Computed values

LDA predicts that ZrO2 (polar orthorhombic, No. 29) doped with Al on 3.12% of cation sites and F on 1.56% of anion sites (zero stress, one Zr31AlO63F SQS supercell, best unconstrained minimum-energy path found for switching 32 f.u.) (remark: not checked against measurements) has a ferroelectric switching barrier of 28.2 meV per formula unit.
scalar-relativistic ωB97M-V predicts that a two-atom system of uncharged He and Ca in free space (lowest-lying state found, measured from the free-atom dissociation limit) (remark: not checked against measurements) has an interatomic potential energy U(r) at r = 0.25 Å of 681.7 eV, an interatomic potential energy U(r) at r = 0.3 Å of 472.8 eV, an interatomic potential energy U(r) at r = 0.35 Å of 335.2 eV, an interatomic potential energy U(r) at r = 0.4 Å of 242.3 eV, an interatomic potential energy U(r) at r = 0.45 Å of 178.8 eV and an interatomic potential energy U(r) at r = 0.5 Å of 134.7 eV.